First-principles data

Calculations on Zn5HgSe6 (P1) with rev-vdW-DF2 yield an average distance from Zn to its 2 nearest neighbors of 2.485 Å.
With DFT (r2SCAN), we obtain for La4Co2Zn3 intermetallic (#10) an average distance from Zn to its 2 nearest neighbors of 2.852 Å.